Computed values

At the CCSD(T)//ωB97X-D3(BJ) level, the gas-phase protolysis PtH(CH3)2Cp + H2 → PtH2(CH3)Cp + CH4 (remark: the same calculation in ωB97M-V missed its lab check on transition metals' reaction enthalpies) shows a ΔHr(T = 298 K) of -75.2 kJ/mol.
According to HSE06 ΔSCF on r2SCAN geometries, an O atom (neighbours Ga at 1.86 Å (which has 4 O), Zn at 2.01 Å (4 O), Zn at 2.04 Å (4 O), In at 2.23 Å (4 O); 3.32 Å from the defect) at an O vacancy with one H 3.3 Å away (charge -1; as H on metal; the missing O was bonded to 2 In and 2 Zn; the metals nearest to the vacant site are In at 1.6 Å, Zn at 1.8 Å, Zn at 2.0 Å, Zn at 2.3 Å and Zn at 3.6 Å) in amorphous In-Ga-Zn oxide (In:Ga:Zn = 5:1:6) (remark: not checked against measurements; a learned potential made the glass; it may ionize in a larger cell; metals trap two of the electrons, and in HSE06 such forms are almost never as stable as charge +1; without the cell's charged background, about 0.2 eV higher per unit of positive charge) has a ΔEB(O 1s) with respect to the pristine-film O average of 0.27 eV.
At the r²SCAN level, an O atom (neighbours Ga at 1.79 Å (which has 4 O), Ga at 1.81 Å (5 O), Zn at 2.03 Å (4 O)) in amorphous Ga-Zn oxide (Ga:Zn = 1:1) (defect-free, quenched sample 3) (remark: not checked against measurements; a learned potential made the glass) shows an initial-state chemical shift of the O 1s binding energy from its mean in the defect-free film of -0.81 eV.
At the harmonic transition-state theory on RPBE//rev-vdW-DF2 level, the reaction CH3CH2I* → C2H5* + I* on Ru(0001) precovered with 2.9 CH2CHCH2 per nm² (1.02 nm² cell) (remark: the program warned about an electronic state; any barrier to entering the layer is left out) shows a log10 of the reactive sticking coefficient at 300 °C, neglecting site blocking by the layer of -6.9.
At the HSE06 on r2SCAN geometries level, the recoil ejection of H from the surface of p(2×2)-reconstructed Si(100) slab (initially adsorbate-free, tilted dimers) with H added at a surface density of 8.5 nm⁻² (T = 0 K, cell area A = 1.18 nm², outward recoil ⊥ surface, outermost H bound to 1 surface Si) (remark: the same calculation in r2SCAN missed its lab check on differences between elements' cohesive energies) shows a vertical dissociation energy for removing a neutral hydrogen atom at fixed geometry of 3.49 eV.
At the r²SCAN level, Cr incorporated on the Al sublattice (Cr_Al) in NiAl (Pm3̄m, No. 221) shows a Bader charge on Cr of 0.67 e, a local magnetic moment on Cr of 3.08 μ_B, a relaxation volume of 1.5 Å3, a d_min(Cr-Ni) of 2.53 Å and a d_min(Cr-Al) of 2.83 Å.
According to r2SCAN+rVV10, a surface W atom (bonded to 10 W, and to 3 C of the adsorbate; level with the adsorbate-free surface's top heavy atom) beside intact adsorbed ZrCp(NMe2)3 on clean W(110) (adsorbate coverage of 0.88 per nm²) (remark: partly dissociated, with a bond stretched by over 18%) has a d_min(W–W) of 2.67 Å, a longest W–W bond length of 3.21 Å, a shortest W–C bond length to the adsorbate of 2.13 Å and a length of the longest tungsten–carbon bond to the adsorbed species of 2.44 Å.
At the r2SCAN+rVV10 on rescaled r2SCAN geometries level, I trapped at a vacancy in Mo (Im-3m) (vacancies in equilibrium, under 1 bar each of HI and H2, if no compound forms) (remark: not checked against measurements) shows a log10 of the iodine solubility (atoms per host atom) at 100 °C of -51.5, a log10 of the iodine solubility (atoms per host atom) at 400 °C of -30.9 and a log10 of the iodine solubility (atoms per host atom) at 800 °C of -21.3.